DFT results

Crystal & Symmetry & Theory & Calculated bandgap [eV] \\
\hline
monoclinic In2B5N4As3 & Cm & hybrid DFT (HSE06) & 0.0 \\
tetragonal BeAg2TiSe4 & I-4 & hybrid DFT (HSE06) & 2.0 \\
monoclinic Rb3LaCl6 & C2/m & hybrid DFT (HSE06) & 6.4 \\
orthorhombic Mn2InB2 & Cmmm & HISS & 0.0 \\